Computed values

We ran DFT-r2SCAN on the Pd interstitial in Ti2AlN (space group P6_3/mmc, #194) and found that its QTAIM atomic charge q(Pd) is -3.09 e, its magnetic moment on the Pd atom is 0 Bohr magnetons, its Ω_rel is 14.7 Å³, its minimum Pd-Al distance is 2.24 Å and its minimum Pd-Ti distance is 2.82 Å.
We ran DFT-r2SCAN on Pd substituted at the Ta position in non-crystalline Ir45Ta55 (sample mean, one value per site) (remark: a learned potential made the glass) and found that its electrons lost by Pd according to Bader charge analysis is -0.78 e, its atoms-in-molecules (AIM) volume of Pd is 16.2 Å³, its local magnetic moment of Pd is 0 Bohr magnetons and its NN distance around Pd is 2.64 Å.
When an extra Pd atom in amorphous Cu50Zr50 (relaxed from the largest voids, mean over sites) is calculated with DFT-r2SCAN (remark: a learned potential made the glass), the net Bader charge on Pd at the saddle point of the lowest-barrier jump is -1.52 e, the Bader atomic volume of Pd at the saddle point of the lowest-barrier jump is 22.9 Å³, the local moment on the Pd atom at the top of the lowest migration barrier is 0 Bohr magnetons and the closest-atom distance from Pd at the transition state of the lowest-barrier diffusion hop is 2.49 Å.
We ran DFT-r2SCAN on Pd diffusion by exchange with a vacancy in TaSi2 (tantalum disilicide) (space group P6_222, #180) (Si-site substitutional–vacancy pair, vacancy also on the Si site) and found that its Bader charge on Pd at the saddle point is -0.93 e, its magnetic moment of Pd at the transition state is 0 Bohr magnetons, its relaxation volume ΔV_rel at the transition state is 6.6 Å³, its closest Pd-Si contact in the saddle-point configuration is 2.41 Å and its closest Pd-Ta contact in the saddle-point configuration is 2.69 Å.
When Pd on Ta's site in TaC (space group Fm-3m) is calculated with DFT-r2SCAN, the QTAIM atomic charge q(Pd) is 0.41 e, the magnetic moment on the Pd atom is 0 Bohr magnetons, the Ω_rel is 1.5 Å³ and the minimum Pd-C distance is 2.29 Å.
We ran DFT-r2SCAN on Pd incorporated on the Ti sublattice in TiSi2 (titanium disilicide) (space group Cmcm, #63) and found that its QTAIM atomic charge q(Pd) is -0.82 e, its magnetic moment on the Pd atom is 0 Bohr magnetons, its Ω_rel is 6.1 Å³ and its minimum Pd-Si distance is 2.32 Å.
We ran DFT-r2SCAN on Pd migration by the vacancy mechanism in Ni2Al3 (space group P-3m1) (on Al's site, paired with a vacancy of Al) (remark: in the lowest pair an atom of Ni has filled the Al vacancy and left its own site empty) and found that its palladium Bader net charge in the minimum-energy state is -1.40 e, its μ(Pd) in the lowest-energy state is 0 Bohr magnetons, its relaxation volume in the lowest-energy state is -7.5 Å³, its shortest Pd-Al distance in the lowest-energy state is 2.54 Å and its shortest Pd-Ni distance in the lowest-energy state is 2.54 Å.